formula; space group; case; functional; remark; surface energy [J/m2]
ZnMoO4; P2/c; (001) surface, 4.9 Å film; PBEsol+U; doubtful: it includes the strain energy of another functional's geometry; 0.47